Computed values

α-cristobalite SiO2(101) surface with 4.9 single silanol groups per nm², band of the rock of CH2 bonded to C and Zn (mixed with the motion of the slab's own bonds; one mode per cell) at the reacting site after the step O-SiMe3* + ZnEt2 → O-ZnEt* + SiMe3Et (earlier: SiMe3(NMe2) binds at O-H and loses NMe2 as HNMe2), 1.6 nm² cell by r2SCAN+rVV10 (remark: not checked against measurements; the product may have lower forms; less sure, as it couples to atoms that were held) → infrared intensity (per cell, field normal to the surface) 4.4 km/mol